Calculated properties

Compound  Symmetry  Theory  Width of the hyperbolic frequency range [eV]  Average interband ε₂ between 800 and 2500 nm
tetragonal Zn₂MgSr₂  No. 127  r2SCAN  0.00  30
orthorhombic Al₄CuY₃  No. 59  r2SCAN  0.00  38
orthorhombic GaMgCa  No. 62  r2SCAN  0.00  30
Y3Al  P63/mmc  r2SCAN  0.00  29
tetragonal In₂Rh₆C  No. 123  r2SCAN  0.00  42
Mg3Au4Ga7  C2/m  r2SCAN  0.00  69
V12RhGe3  Pmmm  r2SCAN  0.00  62
orthorhombic ordered Hf₀.₅Zr₀.₅Pd  No. 26  r2SCAN  0.00  38
CaY5Al4  P4/mmm  r2SCAN  0.00  37
Sc2PtGa3  Pmm2  r2SCAN  0.00  34
orthorhombic Au₅RhSc₆  No. 65  r2SCAN  0.00  19
monoclinic Mo₄W₅V₄  No. 12  r2SCAN  0.00  40
tetragonal ZnNi₄Y₂Si₃  No. 115  r2SCAN  0.00  31
orthorhombic In₂Pd₃Sb  No. 63  r2SCAN  0.00  41
hexagonal AlZnBa  No. 187  r2SCAN  0.03  27
tetragonal SnAl₂Ga₂  No. 127  r2SCAN  0.00  140